| formula | space group | method | remark | highest magnetic moment on any atom [Bohr magnetons] | magnetisation μ<sub>0M</sub> [T] | magnitude of the spin polarisation of the Fermi-level density of states [%] | min(E<sub>non</sub>-FM) − E<sub>FM</sub> [meV per magnetic atom] |
|---|---|---|---|---|---|---|---|
| MgMn4S8 | R-3m | r2SCAN | the magnetic order is undecided | 4.08 | 0.20 | 7 | -20 |